gas-phase oxidative addition Ru(Me-amd)2(CO) + H2O → RuH(Me-amd)2(OH)(CO), Me-amd: N,N'-dimethylacetamidinate by r²SCAN-D4//ωB97X-D3(BJ) (remark: the same calculation in ωB97M-V missed its lab check on activation energies; part of the path wasn't followed, so the barrier may be higher) → enthalpy of the singlet transition state relative to the separated reactants at 298 K 47.3 kJ/mol
gas-phase reaction SeH(NH2) → Se + NH3 by PBE0-D3(BJ) (remark: not checked against measurements; the products need a change of spin) → enthalpy of activation, ΔH‡, at T = 298 K for one step 150.9 kJ/mol, entropy change from reactants to transition state at 298 K and 1 bar, one step -1 J/(mol K)
the gas-phase reaction TeBr2 + NH3 → TeBr(NH2) + HBr by ωB97M-V//PBE0-D3(BJ) (remark: not checked against measurements; the barrier from the reactants' complex may be much higher) → ΔH^‡ at 298 K for one step, referenced to isolated reactants 110.6 kJ/mol, one-step free-energy barrier at T = 298 K and p = 1 bar, measured from the isolated reactants 154 kJ/mol, one-step free-energy barrier at T = 500 K and p = 1 bar, measured from the isolated reactants 184 kJ/mol, one-step free-energy barrier at T = 700 K and p = 1 bar, measured from the isolated reactants 214 kJ/mol
gas-phase reaction MoCl4(thf)2 + H2 → MoHCl3(thf)2 + HCl, thf: tetrahydrofuran by ωB97M-V//PBE0-D3(BJ) (remark: not checked against measurements; oxidative addition wasn't searched) → ΔH^‡ at 298 K for one step, referenced to isolated reactants 131.3 kJ/mol, one-step free-energy barrier at T = 298 K and p = 1 bar, measured from the isolated reactants 163 kJ/mol, one-step free-energy barrier at T = 500 K and p = 1 bar, measured from the isolated reactants 186 kJ/mol, one-step free-energy barrier at T = 700 K and p = 1 bar, measured from the isolated reactants 211 kJ/mol